{"compound": "orthorhombic HoScS₃", "space_group": "Pnma", "method": "r²SCAN", "total (electronic + ionic) dielectric constant": 20.1}